compound, case, theory, distance between the closest pair of titanium and fluorine atoms [Å], Ti–C distance [Å]
gaseous TiF4(CO)⁻, "doublet, in loosely held pieces, anion of: carbonyltetrafluorotitanium", ωB97X-D3(BJ), 1.868, 3.770